Within r²SCAN, interstitial H at the Σ3 (112)[1-10] symmetric tilt grain boundary in diamond-cubic Si (most stable site, charge +1, one solute atom per 1.45 nm²) (remark: no finite-size charge correction) is found to have a shortest H-Si distance from the solute of 1.65 Å, a Bader charge of the H solute of -0.70 e and a Voronoi volume of the H solute of 17.3 Å³.